Calculations on the reaction Ga-O + HBr → Ga-Br + H-O of one molecule with one Ga-O bond in Ga$_2$O$_3$ in the amorphous state (local geometry of one site picked for low-energy transition and final states: 1.79 Å bond from the attacked Ga (4 O ligands) to the leaving O (bound to 2 Ga, 103° apart)) with r2SCAN+rVV10 (remark: this method missed its lab check on reaction energies; a learned potential made the glass; other bonds change too; the search is unsure in glasses with a metal; the molecule falls apart with no barrier; the attacked bond doesn't fully break) yield a ΔG of reaction at 25 °C, 1 bar per gas of -1.07 eV, a ΔG of reaction at 400 °C, 1 bar per gas of -0.49 eV and a ΔG of reaction at 900 °C, 1 bar per gas of 0.26 eV.
Calculations on adatom–rest-atom Si(111)(2×2) dosed from the pristine state to 5.9 adsorbed HBr per nm² (simulation cell with a 1.53 nm² cross-section parallel to the surface) with r2SCAN+rVV10 (remark: a rebuilt layer, which a real surface needn't reach; from a provisional projection) yield an average back-bond ICOHP to Si before surface modification (bonds that stay intact, surface Si that receives 1 added H) of -5.18 eV and a post-modification mean ICOHP of surviving Si-Si back bonds at surface Si bonded to 1 added H of -5.55 eV.
With r2SCAN on r2SCAN+rVV10 geometries, we obtain for an N atom (in a molecule with no bond to the surface; bonded to C and Mo; one of 2 alike) of intact adsorbed Mo(NtBu)2(NMe2)2 on hydroxylated α-cristobalite SiO$_2$(101) (single silanols, 4.9 OH/nm²) (adsorbed at an areal density of 0.61/nm²) a net Bader charge of the nitrogen atom in the ground state of -1.16 e, a Bader charge on core-ionised N, counting the hole's positive charge of -1.08 e and an increase in the adsorbate's Bader electron population with the core hole (an overestimate of the charge transfer) of 0.07.
Calculations on a Ta$_{Ga}$ center in cubic Al1 Ga3 P4 (P$\bar{4}$3m, no. 215) (chemically ordered alloy, elemental reservoirs (Δμ$_i$ = 0 for all species)) with rev-vdW-DF2 with HSE06 band edges (remark: not checked against measurements) yield a defect formation energy at mid-gap of 2.41 eV and a most stable charge state with the Fermi level at midgap of 0.00 e.
Calculations on the reaction Ga-O + H2O → Ga-OH + H-O of one molecule with one Ga-O bond in InGaZnO$_4$ in the amorphous state (for cleavage of one typical Ga–O bond of length 1.84 Å, Ga center bound to 4 O, departing O bound to 2 Ga and 1 Zn, angles at O of 115° and 122° to the bond) with r2SCAN+rVV10 (remark: this method missed its lab check on reaction energies; a learned potential made the glass; other bonds change too; the search is unsure in glasses with a metal; the attacked bond doesn't fully break) yield a ΔG of reaction at 25 °C, 1 bar per gas of 1.37 eV, a ΔG of reaction at 400 °C, 1 bar per gas of 2.04 eV and a ΔG of reaction at 900 °C, 1 bar per gas of 2.89 eV.
With r2SCAN with semicore states, we obtain for a Zn atom (bonded to 4 O at 1.93 to 2.12 Å) in amorphous In-Ga-Zn oxide (In:Ga:Zn = 1:3:6) (defect-free, quenched sample 8) (remark: such values missed their lab check; a learned potential made the glass) a zinc-67 quadrupolar coupling C_Q of 20.6 MHz.
With LAK ΔSCF on r2SCAN geometries, we obtain for a Ga atom (with a share of the trapped electrons; neighbours O at 1.89, 1.90 and 1.91 Å; nearest metal Zn at 2.59 Å; 1.6 Å from the defect) at an O vacancy with one H 2.5 Å away (charge -1; as H on metal; the missing O was bonded to 1 Ga and 3 Zn; the metals nearest to the vacant site are Ga at 1.6 Å, Zn at 1.6 Å, Zn at 1.7 Å, Zn at 2.5 Å and Ga at 3.2 Å) in a-Ga-Zn-O (cation ratio Ga:Zn = 1:5) (remark: not checked against measurements; a learned potential made the glass; metals trap two of the electrons, and in HSE06 such forms are almost never as stable as charge +1; without the cell's charged background, about 0.2 eV higher per unit of positive charge) a gallium 2p core-level binding energy minus its mean value in the film without defects of -0.13 eV.
Calculations on the Zn$_{Ga}$–Mn$_{Ga}$ center in wurtzite GaN (charge 0, spin 3/2, about Cs symmetry, nucleus: Ga with 4 N at 1.93 to 2.00 Å, 3.18 Å from the atom with the most spin) with r2SCAN on HSE06 geometries (remark: the isotropic part lacks core polarization; in a test radical the isotropic part was over 25% off the all-electron value) yield a gallium-69 contact hyperfine constant of 20.3 MHz and an axial hyperfine coupling constant b of ⁶⁹Ga (with A∥ = a + 2b) of 0.96 MHz.
With transition-state theory on r2SCAN+rVV10 with PBEsol's prefactor, we obtain for a single antimony adatom at the B-type step edge, with its triangular microfacet, on rhodium (111) (remark: this method missed its lab check on barriers; the slab's magnetism may be an artefact) a single-path rate of adatom descent at the step via the hopping mechanism at 25 °C of 5.0 s⁻¹, a single-path rate of adatom descent at the step via the hopping mechanism at 100 °C of 1100 s⁻¹, a single-path rate of adatom descent at the step via the hopping mechanism at 250 °C of 480000 s⁻¹ and a single-path rate of adatom descent at the step via the hopping mechanism at 400 °C of 1.4e+07 s⁻¹.
With ωB97M-V//ωB97X-D3(BJ) (ωB97X-V for some structures), we obtain for the gas-phase oxidative addition Ni(CO)3 + N2H4 → Ni(NH2)2(CO)3 (remark: this method missed its lab check on transition metals' reaction enthalpies; a species has a lower, rearranged form; a species is a high-lying triplet, not what would really form) a heat of reaction ΔH at 298 K of 88.5 kJ/mol, a reaction Gibbs energy Δ$_r$G at 100 °C and 1 bar of 126.9 kJ/mol, a reaction Gibbs energy Δ$_r$G at 200 °C and 1 bar of 137.3 kJ/mol, a reaction Gibbs energy Δ$_r$G at 300 °C and 1 bar of 147.3 kJ/mol and a reaction Gibbs energy Δ$_r$G at 400 °C and 1 bar of 156.9 kJ/mol.
With r2SCAN, we obtain for a Zn atom (bonded to 4 O; 2.43 Å from the defect) at an O vacancy (charge +2; the missing O was bonded to 1 In and 3 Zn; nearest metals Zn at 2.2 Å, Zn at 2.4 Å, Zn at 2.4 Å, In at 2.6 Å and Zn at 3.1 Å) in amorphous In-Zn oxide (In:Zn = 1:3) (remark: such values missed their lab check; a learned potential made the glass) a zinc-67 quadrupolar coupling C_Q of 44.9 MHz and an electric-field-gradient (EFG) asymmetry η of 0.19.
With harmonic transition-state theory on rev-vdW-DF2, we obtain for the dissociation of adsorbed CH$_3$CH$_2$CCH into adsorbed CH$_3$CH$_2$CC and H on the Co/Si-terminated CoSi$_2$(110) surface (remark: this method missed its lab check on barriers) a log10 k$_{fwd}$ (s⁻¹) at 200 °C of -3.4, a log10 k$_{fwd}$ (s⁻¹) at 300 °C of -0.5, a log10 k$_{fwd}$ (s⁻¹) at 400 °C of 1.6, a log10 k$_b$ (s⁻¹ per site, unit coverages) at 300 °C of 6.3 and a common logarithm of the reaction probability per molecule striking the surface from the gas at 300 °C of 0.0.
Calculations on the reaction SiH2Cl2* → SiH2Cl* + Cl* on Si-terminated NbSi2(10-12) precovered with 13.7 Si per nm² (1.53 nm² cell) with optB88-vdW//rev-vdW-DF2 (remark: not checked against measurements; the surface itself rearranges; the layer has a lower arrangement that the search missed) yield a reaction energy with each species adsorbed separately of -1.09 eV.
Calculations on C on O's site next to Mg on Zr's site in monoclinic ZrO2 (P21/c) (charge -1, spin 1/2, on the O site with 3 Zr at a mean 2.09 Å, about C1 symmetry, nucleus: O with 1 C at 1.40 Å, 1 Mg at 2.05 Å and 2 Zr at 2.12 to 2.53 Å, 1.4 Å from the atom with the most spin) with PBEsol on HSE06 geometries (remark: this charge is never the stable one) yield a ¹⁷O isotropic hyperfine coupling constant of -5.58 MHz, an anisotropic part b of the ¹⁷O hyperfine interaction (A∥ = a$_{iso}$ + 2b) of -22.5 MHz, an eQV_zz/h at the ¹⁷O nucleus of -5.78 MHz and a net spin within the atom's Voronoi cell of 0.138 electrons.
With r2SCAN+rVV10, we obtain for a single W adatom on Ta(110) under 3% of biaxial tension (remark: the program warned about an electronic state) a minimum adatom–Ta distance in the ground-state adsorption geometry of 2.50 Å, a z$_{ad}$ − z$_{top}$(clean) at the lowest-energy site of 1.52 Å, a Bader charge at the lowest-energy site of -0.75 e and an abs(μ$_{spin}$) on the adatom (Hirshfeld, lowest site) of 0.01 μB.
Calculations on the S$_{N}$–Li$_{Al}$ center in 2H-AlN (charge 0, spin 1/2, about Cs symmetry, nucleus: N with 4 Al at 1.89 to 1.90 Å, 2.88 Å from the atom with the most spin) with DD-PBE0 on HSE06 geometries yield an isotropic ¹⁴N hfcc of 2.48 MHz, a nitrogen-14 anisotropic hyperfine parameter (A∥ − a)/2 of 2.10 MHz, a C$_Q$(¹⁴N) of 0.10 MHz and a net spin within the atom's Voronoi cell of 0.035 electrons.
Calculations on an O vacancy near the interface of HfO$_2$/SiO$_2$ on Si(110) (0.9 Å into the amorphous HfO2 from interface 2, the first interface of SiO2 with HfO2, total charge +1, reaction: H in the O vacancy → the vacancy + H on a nearby anion) with HSE06 + transition-state theory with a kT/h prefactor (remark: one path at one site in one model; not checked against measurements) yield a base-10 logarithm of the zero-point-corrected forward rate in s⁻¹ at 125 °C of -26.2 and a base-10 logarithm of the zero-point-corrected forward rate in s⁻¹ at 400 °C of -10.0.
Calculations on a B atom (in B2H5; bonded to 3 H and B, and to N of the surface; B-B 1.85 Å, B-surface N 1.59 Å) of reacted B2H6 (split into B2H5 (on N and Si) and H (on Si)) on beta-Si$_3$N$_4$ (0001) (clean surface) (adsorbed at an areal density of 0.67/nm²) with PBEsol ΔSCF on r2SCAN+rVV10 geometries (remark: its lab check passed, but had no case like this; the surface is metastable, as it has a lower form; other products may be lower) yield a binding energy E$_b$ of the boron 1s level with respect to the vacuum level of the surface without adsorbates (calibrated to one measured line) of 195.77 eV.
With binary-encounter-Bethe (BEB) theory on G0W0 levels//ωB97X-D3(BJ), we obtain for gaseous SiH2(OEt) (name: ethoxodihydridosilicon) (remark: not checked against measurements) a k$_{iz}$ (Maxwellian, T$_e$ = 2 eV) of 3.5e-16 m³/s, a k$_{iz}$ (Maxwellian, T$_e$ = 3 eV) of 2.5e-15 m³/s, a k$_{iz}$ (Maxwellian, T$_e$ = 5 eV) of 1.6e-14 m³/s and a k$_{iz}$ (Maxwellian, T$_e$ = 10 eV) of 8.1e-14 m³/s.
Calculations on cleavage through a sheet of interstitial H in the (111) plane of Ir (Fm-3m) (31.27 H per nm² or 2 per primitive cell of the plane, neutral cell, cut between atomic planes 2.22 Å apart) with r2SCAN (remark: the guests by themselves already part the crystal) yield a rigid decohesion energy at an opening of 2.2 Å of 0.144 J m⁻² and an unrelaxed cleavage energy at full separation of 0.156 J m⁻².
Calculations on gaseous AlCl(OH) (name: chloro(hydroxo)aluminium) with G0W0@ωB97X-D3(BJ)//ωB97X-D3(BJ) (remark: not checked against measurements) yield a binding energy of the occupied level numbered 7 from the HOMO, degenerate sets counted once of 13.8 eV, a binding energy of the occupied level numbered 8 from the HOMO, degenerate sets counted once of 14.3 eV, a binding energy of the occupied level numbered 9 from the HOMO, degenerate sets counted once of 17.7 eV, a binding energy of the occupied level numbered 10 from the HOMO, degenerate sets counted once of 24.9 eV and a binding energy of the occupied level numbered 11 from the HOMO, degenerate sets counted once of 30.9 eV.
With HSE06, we obtain for an O vacancy near the Al$_2$O$_3$/In-terminated InP(001) interface (5.8 Å into the amorphous Al2O3 from interface 1, the upper cation-terminated (001) face of InP against Al2O3, at a site bonded to 3 Al) (remark: one site in one model) a total spin moment in charge state +2 of 0.00 μB and a shortest Al-Al distance across the vacancy in charge state +2 of 3.40 Å.
With PBEsol, we obtain for a freestanding 0.56-nm-diameter nanowire oriented along the [111] direction of cubic Ni (Fm$\bar{3}$m, no. 225) (14 atoms per unit cell) (remark: not checked against measurements) a formation energy per atom relative to the parent bulk crystal at 0 K of 1.378 eV/atom and a surface excess energy based on nominal area at 0 K of 2.96 J m⁻².
Calculations on Ga on Sn's site next to a vacancy of O in rutile SnO2 (P42/mnm) (charge +2, spin 1/2, about Cs symmetry, nucleus: O with 1 Ga at 1.96 Å and 2 Sn at 2.11 Å, 2.74 Å from the atom with the most spin, mean of 2 alike) with r2SCAN on HSE06 geometries (remark: in a test radical the isotropic part was over 25% off the all-electron value) yield a ¹⁷O isotropic hyperfine coupling constant of -7.39 MHz and an anisotropic part b of the ¹⁷O hyperfine interaction (A∥ = a$_{iso}$ + 2b) of -9.04 MHz.